r²SCAN+rVV10 run on Si0.5Ge0.5(100)-2×1 capped with one Cl per dimer atom, etch step (*Ge)(*Si)(*SiCl)GeCl + Cl(g) → (*Si)(*SiCl)GeCl2 + *Ge• (Cl• breaking the Ge-Ge back bond), at a site where one Ge atom starts bonded to Cl at 2.16, Si at 2.41, Si at 2.47, Ge at 2.44 Å, 1.22 nm² cell (remark: this method missed its lab check on barriers; its electronic state is in doubt; one random arrangement of the alloy; other bonds change too; semilocal DFT tends to lower or remove radicals' barriers; the saddle may be that of another motion; without the halogen atom's spin-orbit coupling) finished: transition-state energy (relative to the separated reactants) = -0.29 eV
r²SCAN on r²SCAN+rVV10 geometries run on amorphous carbon-doped silicon oxide (SiCOH) with a methyl/Si molar ratio of one third (represented by Si30C10O55H30), reaction Si-CH3 + HBr → Si-Br + CH4 of one molecule with one Si-CH3 bond, one bond chosen as representative, 1.83 Å long, coordination 3 O + 1 C at the attacked Si and 3 H + 1 Si at the leaving C, angles to the bond at that C 110°, 110°, 112° (remark: barely checked against measurements; the glass is a bond-switching model; probably about 0.2 eV too low, to judge by coupled cluster on molecules) finished: transition-state energy (relative to the free gas and the empty glass) = 1.94 eV, activation barrier (from the molecule's lowest state beside the bond) = 1.59 eV
r²SCAN+rVV10 run on Ge(100)-(2×1), with one H on each dimer atom, etch step (*Ge)2(*GeH)Ge(OCH3) + HCl(g) → (*Ge)2GeCl(OCH3) + *GeH2 (HCl breaking the Ge-Ge dimer bond), 1.28 nm² cell (remark: this method missed its lab check on barriers) finished: transition-state energy (relative to the separated reactants) = 1.00 eV, reverse barrier = 1.68 eV
r²SCAN+rVV10 run on HfAl2O5 (amorphous), reaction Hf-O + H2 → Hf-H + H-O of one molecule with one Hf-O bond, one typical site: 2 Å bond, attacked Hf with 7 O neighbors, leaving O with 1 Al and 2 Hf neighbors, angles to the bond 103° and 121° (remark: barely checked against measurements; a learned potential made the glass; probably about 0.2 eV too low, to judge by coupled cluster on molecules; the search is unsure in glasses with a metal; the attacked bond doesn't fully break) finished: transition-state energy (relative to the free gas and the empty glass) = 2.22 eV
r²SCAN on r²SCAN+rVV10 geometries run on Si52N56H16 supercell representing Si-rich amorphous SiN:H with 13 at% H, reaction Si-H + HCl → Si-Cl + H2 of one molecule with one Si-H bond, one representative 1.48 Å bond, attacked Si coordinated by 1 H and 3 N, leaving H by 1 Si (remark: barely checked against measurements; the glass is a bond-switching model; probably about 0.2 eV too low, to judge by coupled cluster on molecules) finished: transition-state energy (relative to the free gas and the empty glass) = 1.62 eV, activation barrier (from the molecule's lowest state beside the bond) = 1.74 eV
r²SCAN+rVV10 run on Si36F8O68 model of FSG (SiOF) containing 7 atom % F, reaction Si-O + HBr → Si-Br + H-O of one molecule with one Si-O bond, cleavage of one 1.62 Å bond selected for a low-lying TS, attacked Si coordinated to 1 F and 3 O, departing O to 2 Si, bond angle 122° at that O (remark: barely checked against measurements; the glass is a bond-switching model; probably about 0.2 eV too low, to judge by coupled cluster on molecules; the attacked bond doesn't fully break) finished: transition-state energy (relative to the free gas and the empty glass) = 0.95 eV, activation barrier (from the molecule's lowest state beside the bond) = 0.92 eV
r²SCAN+rVV10 run on F-decorated α-quartz SiO2(0001), 9.7 F per nm², etch step (*O)SiF3 + Cl(g) → *O• + SiClF3(g) (Cl• breaking the last Si-O back bond, from the Si side; once the site has reacted with 1 HF), cell area 1.44 nm² (remark: this method missed its lab check on barriers; semilocal DFT tends to lower or remove radicals' barriers; without the halogen atom's spin-orbit coupling) finished: transition-state energy (relative to the separated reactants) = 1.13 eV
rev-vdW-DF2 on r²SCAN+rVV10 geometries run on MgSiO3 (amorphous), reaction Mg-O + H2 → Mg-H + H-O of one molecule with one Mg-O bond, single 1.91 Å bond chosen for low E_TS, 5 O around the attacked Mg, 1 Si and 2 Mg around the leaving O, whose other bonds make 88° and 170° with this one (remark: barely checked against measurements; a learned potential made the glass; other bonds change too; probably about 0.2 eV too low, to judge by coupled cluster on molecules; the search is unsure in glasses with a metal; the attacked bond doesn't fully break) finished: transition-state energy (relative to the free gas and the empty glass) = 1.19 eV, activation barrier (from the molecule's lowest state beside the bond) = 1.38 eV
ωB97M-V//r²SCAN+rVV10 run on hydroxyl-covered β-Ga2O3(010) surface bearing 5.8 terminal and 5.8 bridging OH groups nm⁻², reaction O-GaEt2* + O3 → O-GaEt(CH2CH2-OOOH)* (oxidant's insertion; following O-H* + GaEt3 → O-GaEt2* + C2H6; the grafted Ga is bonded to one O and one OH of the surface), surface supercell of 1.37 nm² (remark: not checked against measurements; a higher saddle may lie on the way; a lower path may exist; one determinant describes ozone poorly) finished: transition-state energy (relative to the separated reactants) = 0.55 eV, reverse barrier = 2.99 eV
PBE0-D3(BJ) on r²SCAN+rVV10 geometries run on Si2N2O (amorphous), reaction Si-N + CH3OH → Si-OCH3 + H-N of one molecule with one Si-N bond, one site picked for a low product, d(Si–N) = 1.74 Å, CN(attacked Si) = 1 O + 3 N, CN(leaving N) = 3 Si, ∠Si–N–Si = 115° and 121° to this bond (remark: barely checked against measurements; a learned potential made the glass; probably about 0.2 eV too low, to judge by coupled cluster on molecules; the attacked bond doesn't fully break) finished: transition-state energy (relative to the free gas and the empty glass) = 1.53 eV
PBE0-D3(BJ) on r²SCAN+rVV10 geometries run on Zr2Al2O7 (amorphous), reaction Zr-O + NH3 → Zr-NH2 + H-O of one molecule with one Zr-O bond, single 2.17 Å bond chosen for low E_TS, 7 O around the attacked Zr, 1 Al and 2 Zr around the leaving O, whose other bonds make 99° and 138° with this one (remark: barely checked against measurements; a learned potential made the glass; probably about 0.2 eV too low, to judge by coupled cluster on molecules; the search is unsure in glasses with a metal; the attacked bond doesn't fully break) finished: transition-state energy (relative to the free gas and the empty glass) = 0.91 eV, activation barrier (from the molecule's lowest state beside the bond) = 1.24 eV
r²SCAN on r²SCAN+rVV10 geometries run on amorphous La2Si2O7, reaction La-O + CH3OH → La-OCH3 + H-O of one molecule with one La-O bond, at one 2.36 Å bond picked for a low transition state, with the attacked La bonded to 6 O, and the leaving O to 1 Si and 2 La at angles of 101° and 165° to the bond (remark: barely checked against measurements; a learned potential made the glass; other bonds change too; probably about 0.2 eV too low, to judge by coupled cluster on molecules; the search is unsure in glasses with a metal) finished: transition-state energy (relative to the free gas and the empty glass) = -0.11 eV, activation barrier (from the molecule's lowest state beside the bond) = 0.43 eV